First-principles data

The (112) surface of Sc4Zr2Cu8Be12Zn3 (I4/mmm) was studied in r2SCAN, where its surface energy σ equals 2.01 J/m^2. Within r2SCAN, HfIn<sub>2</sub>Ru<sub>2</sub>(001) (I4/mmm) is found to have a surface energy σ of 0.68 J/m^2. Within r2SCAN, the (011) surface of Ca2GeO4 (Pbam) is found to have a surface energy σ of 0.87 J/m^2. Within r2SCAN, AsBi<sub>8</sub>In<sub>3</sub>IrO<sub>28</sub>Ta<sub>3</sub>(01-1) (P1) (remark: may be polar) is found to have a surface energy σ of 0.83 J/m^2. The (010) surface of Rb2CrO4 (Pnma) (no spin) was studied in r²SCAN+U, where its surface energy σ equals 0.30 J/m^2. Within r2SCAN, As<sub>4</sub>C<sub>6</sub>Zr<sub>9</sub>(01-18) (R-3m) is found to have a surface energy σ of 1.63 J/m^2. CN<sub>2</sub>Zr<sub>3</sub>(20-21) (P6<sub>3</sub>/mmc) was studied in r2SCAN, where its surface energy σ equals 2.17 J/m^2. The (110) surface of Zr6CuAu2 (I4/mmm) was studied in r2SCAN, where its surface energy σ equals 1.82 J/m^2. Within r2SCAN, the (100) surface of HgZn17PdTe18 (Pmn21) is found to have a surface energy σ of 0.29 J/m^2. Al<sub>2</sub>FeRe<sub>2</sub>Ti(101) (C2/m) was studied in r2SCAN, where its surface energy σ equals 2.48 J/m^2. Cu<sub>11</sub>La<sub>12</sub>Sb<sub>16</sub>(001) (P-4) was studied in r2SCAN, where its surface energy σ equals 0.91 J/m^2. Within r2SCAN, Os<sub>4</sub>SiSnTi<sub>2</sub>(201) (P4/mmm) is found to have a surface energy σ of 2.75 J/m^2. The (101) surface of Li7TlAg32F40 (P4) was studied in r2SCAN (remark: may be polar), where its surface energy σ equals 0.50 J/m^2. Na8Al6HSi6O26Br (1-10) (#1) was studied in r2SCAN (remark: may be polar), where its surface energy σ equals 1.19 J/m^2. Cs<sub>2</sub>Te<sub>2</sub>Zn(010) (Ibam) was studied in r²SCAN+rVV10, where its surface energy σ equals 0.18 J/m^2. the RuPrGe2(021) surface (Cmcm, no. 63) was studied in r2SCAN, where its surface energy σ equals 1.18 J/m^2.